First-principles data

| crystal | case | functional | remark | result |
|---|---|---|---|---|
| bare Rh(111) | surface Rh atom (bonded to 9 Rh, and to N of the adsorbate; 0.1 Å above the adsorbate-free surface's top heavy atom; one of 3 alike) beside intact adsorbed NO, coverage 1.01 per nm² | PBEsol ΔSCF on r²SCAN+rVV10 geometries | - | BE(Rh 3d5/2) relative to the Fermi edge with single-line experimental calibration 306.98 eV; Rh 3d5/2 binding energy shift relative to the substrate peak -0.23 eV |
| decomposition of adsorbed SiH3OC(CH3)(CHC(CH3)(O)) to adsorbed acetylacetonate and adsorbed SiH3 on the ruthenium/silicon-terminated (110) face of RuSi in the CsCl structure | acac: acetylacetonate | rev-vdW-DF2 | this method missed its lab check; a lower, chelated state may have been missed; it probably has a faster way to split | reaction barrier measured from the adsorbed reactant 0.86 eV |